Calculated properties

r²SCAN+D3 run on a-Se-Ge-Sb-Si (40 at.% Ge, 10 at.% Sb and 7 at.% Si, balance Se) (remark: a learned potential made the glass) finished: form. energy = -0.0988 eV per atom
r2SCAN meta-GGA run on amorphous silicon strontium oxide (Si0.77Sr0.23O1.77) (remark: a learned potential made the glass) finished: low-frequency dielectric constant = 6.15